First-principles data

aqueous half-reaction [VOCl2(OH)(H2O)2] + e⁻ ⇌ [VOCl2(OH)(H2O)]⁻ + H2O by r2SCAN-D4/SMD//B3LYP-D4 with 12 explicit outer waters (remark: the method's mean absolute error on like measurements is 0.30 V; a species may have a lower form) -> E⁰ vs. standard hydrogen electrode 0.52 V
aqueous half-reaction [MoOCl(OH)2(H2O)2] + e⁻ ⇌ [MoCl(OH)4(H2O)]⁻ by LC-ωPBE-D3(BJ)/SMD//B3LYP-D4 with no outer waters and a literature proton hydration energy (remark: the same calculation in ωB97M-V/SMD missed its lab check; the method's mean absolute error on like measurements is 0.44 V) -> E⁰ vs. standard hydrogen electrode -0.50 V
aqueous half-reaction [Co(C2H4NO2)(H2O)4]²⁺ + e⁻ ⇌ [Co(C2H4NO2)(H2O)4]⁺, ligand, in any protonation state: glycinate by PBE0-D3(BJ)/SMD//B3LYP-D4 with 12 explicit outer waters (remark: the method's mean absolute error on like measurements is 0.19 V) -> E⁰ vs. standard hydrogen electrode 1.39 V
the aqueous half-reaction [Pt(OH)4(H2O)2] + 2 H⁺ + 2 e⁻ ⇌ [Pt(OH)2(H2O)2] + 2 H2O by ωB97M-V/SMD//B3LYP-D4 with 12 explicit outer waters plus a DLPNO-CCSD(T) correction found without them (remark: the method's mean absolute error on like measurements is 0.09 V) -> E⁰ vs. standard hydrogen electrode 0.91 V
aqueous half-reaction [AsO2(OH)2]⁻ + 2 H⁺ + 2 e⁻ ⇌ [AsO(OH)2]⁻ + H2O by DLPNO-CCSD(T)/CBS//B3LYP-D4 plus ωB97M-V/SMD solvation with no outer waters (remark: the same calculation in ωB97M-V/SMD missed its lab check; the method's mean absolute error on like measurements is 0.29 V) -> E⁰ vs. standard hydrogen electrode 0.37 V
the aqueous half-reaction [PtCl3(OH)(H2O)2] + 2 e⁻ ⇌ [PtCl3(OH)]²⁻ + 2 H2O by r2SCAN-D4/SMD//B3LYP-D4 with 12 explicit outer waters (remark: the method's mean absolute error on like measurements is 0.30 V) -> E⁰ vs. standard hydrogen electrode 0.63 V
aqueous half-reaction [RuO2F(OH)2]⁻ + H2O + 2 H⁺ + 2 e⁻ ⇌ [RuF(OH)4(H2O)]⁻ by r2SCAN-D4/SMD//B3LYP-D4 with 12 explicit outer waters (remark: the method's mean absolute error on like measurements is 0.30 V; a closed shell was kept, though an open one is lower; a structure keeps a stray imaginary mode) -> E⁰ vs. standard hydrogen electrode 0.90 V
aqueous half-reaction [Sn(C2O4)(OH)2(H2O)2] + 2 e⁻ ⇌ [Sn(C2O4)(OH)2]²⁻ + 2 H2O, ligand, in any protonation state: oxalate by r2SCAN-D4/SMD//B3LYP-D4 with no outer waters and a literature proton hydration energy (remark: the same calculation in ωB97M-V/SMD missed its lab check; the method's mean absolute error on like measurements is 0.26 V) -> E⁰ vs. standard hydrogen electrode -0.21 V
1e⁻ reduction of aqueous [NiF2(H2O)4]⁺ by ωB97M-V/SMD//B3LYP-D4 with 12 explicit outer waters (remark: the method's mean absolute error on like measurements is 0.19 V) -> E⁰ vs. standard hydrogen electrode 2.64 V
aqueous half-reaction [Cu(NH3)(H2O)4]²⁺ + e⁻ ⇌ [Cu(NH3)(H2O)2]⁺ + 2 H2O by PBE0-D3(BJ)/SMD//B3LYP-D4 with no outer waters and a literature proton hydration energy (remark: the same calculation in ωB97M-V/SMD missed its lab check; the method's mean absolute error on like measurements is 0.38 V) -> E⁰ vs. standard hydrogen electrode 0.64 V
aqueous-phase redox equilibrium [Sb(OH)6]⁻ + 2 e⁻ + 2 H⁺ ⇌ [Sb(OH)4]⁻ + 2 H2O by ωB97M-V/SMD//B3LYP-D4 with no outer waters (remark: this method missed its lab check; the method's mean absolute error on like measurements is 0.49 V) -> E⁰ vs. standard hydrogen electrode 0.36 V
aqueous half-reaction [Cu(C2H4N4)(H2O)5]²⁺ + e⁻ ⇌ [Cu(C2H4N4)(H2O)2]⁺ + 3 H2O, ligand, in any protonation state: 3-amino-1,2,4-triazole by ωB97M-V/SMD//B3LYP-D4 with no outer waters and a literature proton hydration energy (remark: this method missed its lab check; the method's mean absolute error on like measurements is 0.49 V) -> E⁰ vs. standard hydrogen electrode 0.82 V